Computed values

surface of dried amorphous SiO$_2$, with exposed Si atoms under strain and 1.4 free OH per square nanometre, C atom (in C4H8O; bonded to 3 H and C) of reacted butanal (inserted into a surface Si-O bond), 0.69 nm⁻² coverage | r2SCAN+rVV10 (remark: one small patch, and a learned potential made the glass; the surface is metastable, as it has a lower form; other products may be lower) | bond length C-H: 1.09 Å | bond length C-C: 1.52 Å | height above the adsorbate-free surface's top heavy atom: 2.0 Å
amorphous HfO2 with 6.7 OH per nm², C atom (bonded to 3 H and In; one of 3 alike) of intact adsorbed InMe3, coverage 0.84 per nm² | r2SCAN+rVV10 (remark: one small patch, and a learned potential made the glass) | bond length C-H: 1.09 Å | bond length C-In: 2.19 Å | height above the adsorbate-free surface's top heavy atom: -0.3 Å
bare Ru(0001) surface, C atom (in C6H7; bonded to H and 2 C, and to Ru of the surface; one of 4 alike) of reacted Pt(MeCp)Me3 (split into C2H6Pt (on Ru), C6H7 (on Ru) and CH3 (on Ru)), 0.99 nm⁻² coverage | r2SCAN+rVV10 (remark: other products may be lower) | bond length C-H: 1.08 Å | shortest bond length C-C: 1.43 Å | longest bond length C-C: 1.48 Å | bond length C-Ru (to the surface): 2.24 Å | height above the adsorbate-free surface's top heavy atom: 2.2 Å